DFT results

formula & system & method & mean Bader charge of Be [e] & mean Bader charge of Zr [e] & mean Bader charge of O [e] \\
\hline
antipolar orthorhombic (Pbca) ZrO$_{2}$ doped with 3.12 cat.% Be, charge-compensated by oxygen vacancies on 1.56% of the O sites & -2% biaxial strain relative to the polar phase's (111) plane, lowest-energy orientation for this phase, one Zr$_{31}$BeO$_{63}$ SQS cell & r2SCAN+rVV10 & 1.76 & 2.68 & -1.35 \\